Crystal	Space group	Case	Functional	Remark	Result
cesium bismuth telluride	C2/m	under biaxial strain of +2% in the (100) plane	r2SCAN	-	harmonic average of the effective mass of holes over crystal directions 0.333 m₀; strain energy per atom 5.286 meV per atom; average in-plane stress (tensile positive) 1.042 GPa
ZrSn2S6	R-3	-	rVV10	doubtful: the gap is so narrow that the bands may be inverted	harmonic average of the effective mass of holes over crystal directions 0.482 m₀
Ra4SrTe5	R-3m	-	r2SCAN	-	harmonic average of the effective mass of holes over crystal directions 0.440 m₀
Cd2Mg2Se5Zn	R3m	-	SCAN+rVV10	-	harmonic average of the effective mass of holes over crystal directions 0.604 m₀
Ca2MgO3	P-3m1	-	PBEsol+D3(BJ)	-	harmonic average of the effective mass of holes over crystal directions 0.878 m₀; Hill shear modulus 91.33 GPa; Young's modulus (Voigt–Reuss–Hill average) 222.6 GPa; elastic stiffness coefficient c11 242.7 GPa; elastic stiffness coefficient c12 76.89 GPa
Cl6Mg2Pb	P-31m	+3% (0001) biaxial strain, out-of-plane dimension fixed	r2SCAN	doubtful	harmonic average of the effective mass of holes over crystal directions 1.088 m₀
C5OsSe5	C2/c	fixed C5FeSe5 cell	r2SCAN+rVV10	-	harmonic average of the effective mass of holes over crystal directions 1.052 m₀
BaO8Se2Tl2	R-3m	-	LDA	doubtful	harmonic average of the effective mass of holes over crystal directions 2.522 m₀
Al5As4InP2	Cm	-	mBJ	-	harmonic average of the effective mass of holes over crystal directions 0.352 m₀
Ca3Ge2O14Sc3Ta	P321	fixed Ca3Sc3Si2TaO14 cell	PBEsol	-	harmonic average of the effective mass of holes over crystal directions 1.919 m₀
Pb2Se3Sr	Immm	-	OFR2	-	harmonic average of the effective mass of holes over crystal directions 0.257 m₀
Cd3O6Y2	R3m	fixed Mg3Y2O6 cell	r2SCAN	-	harmonic average of the effective mass of holes over crystal directions 0.962 m₀
GaB4As3PSb	P1	-	BLYP+D3(BJ)	-	harmonic average of the effective mass of holes over crystal directions 0.237 m₀
InSiTe3	-	two-dimensional crystal, in-plane strain: +3%, biaxial	LDA	-	harmonic average of the effective mass of holes over crystal directions 0.329 m₀; strain energy per atom 15.46 meV per atom; average in-plane stress (tensile positive) 1.962 N/m
MgSe2Zn	P3m1	[0001] axis strained uniaxially by +1.5%	PBEsol	-	harmonic average of the effective mass of holes over crystal directions 0.367 m₀; strain energy per atom 1.274 meV per atom; uniaxial normal stress (compression negative) 1.171 GPa
AsB4GaSb4	R3m	-	r2SCAN	-	harmonic average of the effective mass of holes over crystal directions 0.207 m₀
CaHfN2	P4/nmm	-	r2SCAN	-	harmonic average of the effective mass of holes over crystal directions 0.640 m₀
AlGa4N6P	R3	-	PBEsol	-	harmonic average of the effective mass of holes over crystal directions 1.127 m₀; Hill shear modulus 55.74 GPa; Young's modulus (Voigt–Reuss–Hill average) 150.9 GPa; elastic stiffness coefficient c11 291.2 GPa; elastic stiffness coefficient c12 121.8 GPa
HgSe2Te2Zn3	Pmm2	-	TASK	-	harmonic average of the effective mass of holes over crystal directions 0.284 m₀
ClCoTe	C2/m	-	r2SCAN+rVV10	doubtful	harmonic average of the effective mass of holes over crystal directions 2.583 m₀
α-quartz silica	P3221	+1.5% [0001]/[11-20] shear strain	GLLB-SC	doubtful	harmonic average of the effective mass of holes over crystal directions 3.943 m₀
Ca2GeS3	C2/c	-	PBEsol	-	harmonic average of the effective mass of holes over crystal directions 0.615 m₀; median energy of optical transitions 4.549 eV
α-silver antimony sulfide	C2/c	+2.4% (100) biaxial strain, out-of-plane dimension fixed	r2SCAN	-	harmonic average of the effective mass of holes over crystal directions 1.046 m₀; strain energy per atom 4.210 meV per atom; average in-plane stress (tensile positive) 1.145 GPa
Mo2W2S7Te	P3m1	+0.8% uniaxial strain along [11-20]	rev-vdW-DF2	-	harmonic average of the effective mass of holes over crystal directions 1.173 m₀; strain energy per atom 0.733 meV per atom; uniaxial normal stress (compression negative) 1.587 GPa
PtS4Zr	P2/m	under biaxial strain of +1% in the (100) plane	LDA	doubtful	harmonic average of the effective mass of holes over crystal directions 0.644 m₀
GeI6Pb2	R-3m	-	LDA	-	harmonic average of the effective mass of holes over crystal directions 0.783 m₀
C4MgN8Sn3	R-3m	-	r2SCAN	-	harmonic average of the effective mass of holes over crystal directions 0.543 m₀; Hill shear modulus 24.49 GPa; Young's modulus (Voigt–Reuss–Hill average) 65.94 GPa; elastic stiffness coefficient c11 90.22 GPa; elastic stiffness coefficient c12 41.72 GPa
FeN3O3Br	P63mc	at 1 GPa	HSE06+D3	doubtful	harmonic average of the effective mass of holes over crystal directions 3.765 m₀
BrFPb	Cmcm	-	HSE06	doubtful	harmonic average of the effective mass of holes over crystal directions 0.511 m₀
AsCl5	P21/c	-	LDA	-	harmonic average of the effective mass of holes over crystal directions 3.743 m₀
BrH3Sn	Cmc21	-	r2SCAN-L	-	harmonic average of the effective mass of holes over crystal directions 1.482 m₀
C23H6F10O2S2	P-1	at 2 gigapascals	rVV10	doubtful	harmonic average of the effective mass of holes over crystal directions 2.271 m₀